We ran DFT-PBEsol on TiMoPtAl5 (space group Pmm2) and found that its average DOS within approximately ±0.2 eV of the Fermi level is 0.573 states/eV per atom, its shear modulus (VRH average) is 79.95 GPa, its E_VRH is 202.8 GPa, its Poisson's ratio (Voigt–Reuss–Hill average) is 0.268, its isotropic aggregate V_P is 6.202 km/s and its transverse wave speed c_T in a polycrystalline solid is 3.491 km/s.
When monoclinic VNb5N3 (space group Cm) is calculated with DFT-r2SCAN, the average DOS within approximately ±0.2 eV of the Fermi level is 0.422 states/eV per atom.
When SrSc2In3 (space group P4/mmm) is calculated with DFT-HSE06, the average DOS within approximately ±0.2 eV of the Fermi level is 0.497 states/eV per atom.
When Pd2Cd5Cu (space group Cmmm) (on the lattice of Pd2Cd5Au) is calculated with DFT-HSE06, the average DOS within approximately ±0.2 eV of the Fermi level is 0.285 states/eV per atom.